Calculated properties

A (1 0 0) slab of tetragonal LaYBC2 (space group I4mm) (5.6 Å film) was studied in BEEF-vdW, where its average DOS within approximately ±0.2 eV of the Fermi level equals 0.681 states/eV per atom. Within LDA, the (100) surface of Ni4GeSi (space group Pmn21) (5.6 Å film) is found to have an average DOS within approximately ±0.2 eV of the Fermi level of 0.667 states/eV per atom. A (11-20) slab of hexagonal MgSc2N (space group P63/mmc) (6.4 Å film) was studied in HSE06, where its average DOS within approximately ±0.2 eV of the Fermi level equals 0.713 states/eV per atom. A thin (001)-oriented layer of Ir2NiGe4 (about 11 Å thick (on the ordered crystal's own axes), with Ru for the outermost Ir) was studied in HSE06, where its average DOS within approximately ±0.2 eV of the Fermi level equals 0.405 states/eV per atom. A (11-20) slab of rhombohedral AgCu3Ni2Sn2 (space group R-3m) (4.3 Å film) was studied in LDA (remark: doubtful), where its average DOS within approximately ±0.2 eV of the Fermi level equals 0.515 states/eV per atom. tetragonal CaPb (space group P4/mmm) was studied in SOGGA, where its average DOS within approximately ±0.2 eV of the Fermi level equals 0.400 states/eV per atom. A (0 0 1) slab of orthorhombic Y2Ge3 (space group Immm) (8.3 Å film) was studied in r2SCAN+SOC, where its average DOS within approximately ±0.2 eV of the Fermi level equals 0.567 states/eV per atom. Within r²SCAN, a (1 0 0) slab of tetragonal GdPtSi (space group I41md) (8.2 Å film) is found to have an average DOS within approximately ±0.2 eV of the Fermi level of 0.636 states/eV per atom, a spin polarisation near the Fermi level of 9.92 % and a max. atomic spin moment ms of 6.871 μ_B. Within HSE06, a (0 0 1) slab of tetragonal La4YSe5 (space group I4/m) (11.9 Å film) (remark: doubtful) is found to have an average DOS within approximately ±0.2 eV of the Fermi level of 0.460 states/eV per atom. Within PBEsol, Ca2Zn3 (space group P4/mbm) (remark: doubtful) is found to have an average DOS within approximately ±0.2 eV of the Fermi level of 0.677 states/eV per atom. Within r²SCAN, a thin (001)-oriented layer of Ta4Au (about 11 Å thick ({110} on the underlying cubic axes), with Nb for the outermost Ta) is found to have an average DOS within approximately ±0.2 eV of the Fermi level of 0.770 states/eV per atom. Within HSEsol, a (0 0 1) slab of tetragonal CrPd4 (space group I4/m) (3.9 Å film) (remark: not the ground state) is found to have an average DOS within approximately ±0.2 eV of the Fermi level of 0.365 states/eV per atom, a spin polarisation near the Fermi level of 29.04 % and a max. atomic spin moment ms of 3.661 μ_B. Within PBEsol, a (1 1 0) slab of tetragonal GaSn2Bi (space group I-42d) (9.1 Å film) is found to have an average DOS within approximately ±0.2 eV of the Fermi level of 0.221 states/eV per atom. Within r²SCAN, a (0 1 0) slab of orthorhombic Ta2NbW3 (space group Cmmm) (6.8 Å film) is found to have an average DOS within approximately ±0.2 eV of the Fermi level of 0.927 states/eV per atom. GaBi2 (space group I4/mmm) was studied in r²SCAN, where its average DOS within approximately ±0.2 eV of the Fermi level equals 0.411 states/eV per atom and its average electron speed at the Fermi level equals 11.22 10⁵ m/s. tetragonal Fe4Co3 (space group I4/mmm) was studied in PBEsol, where its average DOS within approximately ±0.2 eV of the Fermi level equals 0.744 states/eV per atom, its spin polarisation near the Fermi level equals -61.34 %, its polycrystalline shear modulus in the Voigt-Reuss-Hill approximation equals 100.2 GPa, its VRH Young's modulus equals 260.6 GPa, its C11 equals 297.9 GPa and its C12 equals 182.5 GPa. Within PBEsol, the (11-20) surface of RaWF6 (space group R-3m) (3.8 Å film) is found to have an average DOS within approximately ±0.2 eV of the Fermi level of 1.980 states/eV per atom. Within BEEF-vdW, a thin (001)-oriented layer of Mg4Y3Cu2 (about 8 Å thick (on the ordered crystal's own axes), with La for the outermost Y) (remark: doubtful) is found to have an average DOS within approximately ±0.2 eV of the Fermi level of 0.776 states/eV per atom. A (11-20) slab of trigonal Ti2Co2NiSi4 (space group P-3m1) (5.7 Å film) was studied in r²SCAN, where its average DOS within approximately ±0.2 eV of the Fermi level equals 0.535 states/eV per atom. A (1 1 0) slab of cubic TiVMoCo (space group F-43m) (10.5 Å film) was studied in PBEsol, where its average DOS within approximately ±0.2 eV of the Fermi level equals 0.864 states/eV per atom. A (1 0 0) slab of tetragonal SrPt2Zn4 (space group P42/mnm) (11.5 Å film) was studied in HISS, where its average DOS within approximately ±0.2 eV of the Fermi level equals 0.281 states/eV per atom. A (1 0 0) slab of monoclinic Li2HgHF6 (space group C2/m) (5.6 Å film) was studied in HSE03+SOC, where its average DOS within approximately ±0.2 eV of the Fermi level equals 0.368 states/eV per atom. Within HSE12s, Pt2AuZn6 (space group C2/m) is found to have an average DOS within approximately ±0.2 eV of the Fermi level of 0.217 states/eV per atom. A (11-20) slab of hexagonal Sc2ZrO (space group P63/mmc) (4.7 Å film) was studied in HISS, where its average DOS within approximately ±0.2 eV of the Fermi level equals 0.936 states/eV per atom.